First-principles data

BaCoS2O8 in R-3, V(Co)^× defect, simulation box of 48 atoms | HSE06 | calculated HOMO-LUMO gap: 0.000 eV | net spin magnetization integrated over the cell: 11 μ_B | highest spin magnetic moment among all atomic sites: 3.084 μ_B
SnGe5 in P63mc, Al substituting for Ge (site 3 of 5), 1 in 40 | HSE06 | calculated HOMO-LUMO gap: 0.000 eV
Ba3Hf2O7 in I4/mmm, vanadium at the Hf position, 1 of 4 replaced | MS-PBEl | calculated HOMO-LUMO gap: 1.025 eV
LiSc2RuO6 in P21/c, Ti substituting for Sc, 1 in 8 | HSE06 (remark: not the ground state) | calculated HOMO-LUMO gap: 1.249 eV | net spin magnetization integrated over the cell: 11 μ_B | highest spin magnetic moment among all atomic sites: 1.815 μ_B
Na2Cu3Ge4O12 in P-1, Si substituting for Ge (5-fold site), 1 in 8 | PBEsol (remark: not the ground state) | calculated HOMO-LUMO gap: 0.330 eV
MgGeP2 in I-42d, Nb substituting for Ge, 1 in 8 | GW (G0W0 from HSE06) | calculated HOMO-LUMO gap: 0.969 eV
CuIn2AsSe2 in I-4m2, Br(Se) defect, 1 of 10 replaced | r2SCAN | calculated HOMO-LUMO gap: 0.000 eV
CdZn3S4 in P-4m2, As(S) defect (next to 2 Cd and 2 Zn), with 12.5% arsenic | r2SCAN0 | calculated HOMO-LUMO gap: 0.000 eV
HfTi2Te6, V(Ti)^× defect in a sheet, simulation box of 36 atoms | r2SCAN+D3(BJ) | calculated HOMO-LUMO gap: 0.000 eV
Mg2SnSiN4 in P222_1, V(Sn)^× defect, simulation box of 32 atoms | HSE06 | calculated HOMO-LUMO gap: 1.573 eV | highest spin magnetic moment among all atomic sites: 0.749 μ_B
Cd5S3Te2 in Cm, P substituting for S (site 2 of 3), 1 in 9 | HISS | calculated HOMO-LUMO gap: 0.000 eV
In2PSb in P1, Sb(In)^× defect (site 2 of 4), simulation box of 32 atoms | HSE06 | calculated HOMO-LUMO gap: 0.000 eV
HfSTe, 2D sheet | r2SCAN+D3(BJ)-ATM | calculated HOMO-LUMO gap: 0.000 eV
Cs2RhF4Cl2 in I4/mmm, V(Cs)^× defect, simulation box of 36 atoms | HISS | calculated HOMO-LUMO gap: 0.000 eV | net spin magnetization integrated over the cell: 5 μ_B | highest spin magnetic moment among all atomic sites: 0.793 μ_B
Ag2MnF6 in C2/m, O(F) defect (site 2 of 2), with 8.33% oxygen | HSE06 | calculated HOMO-LUMO gap: 1.299 eV | net spin magnetization integrated over the cell: 5 μ_B | highest spin magnetic moment among all atomic sites: 2.943 μ_B
MgCdHgS3 in P3m1, Ga(Hg) defect (site 2 of 2), 1 of 6 replaced | HSE06 | calculated HOMO-LUMO gap: 0.000 eV
Zn8Se3Te5 in Cm, Bi substituting for Te (site 5 of 5), 20% Bi | PBEsol | calculated HOMO-LUMO gap: 0.000 eV
SiCl2 in Pnma, P(Si) defect, 1 of 8 replaced | rVV10 | calculated HOMO-LUMO gap: 0.000 eV
Ta2RuSi2 in C2/m, Al(Si) defect, 1 of 12 replaced | rev-vdW-DF2 | calculated HOMO-LUMO gap: 0.000 eV
Nb2AsP in C2, C(As) defect (site 1 of 3), with 25% carbon | HSE06 | calculated HOMO-LUMO gap: 0.000 eV
monoclinic InVO4 in C2/m, Nb(In) defect (site 1 of 2), with 25% niobium | WC | calculated HOMO-LUMO gap: 0.159 eV
Rb2ScInCl6 in R-3, neutral Cl interstitial, 30-atom cell | r2SCAN0 | calculated HOMO-LUMO gap: 2.395 eV | net spin magnetization integrated over the cell: 1 μ_B | highest spin magnetic moment among all atomic sites: 0.302 μ_B
LaAgCu2F8 in C2 | HSE06 | calculated HOMO-LUMO gap: 0.000 eV
MgPb2Sn2S5 in R3m, P(S) defect (site 3 of 5), 1 of 15 replaced | HSE06 | calculated HOMO-LUMO gap: 0.000 eV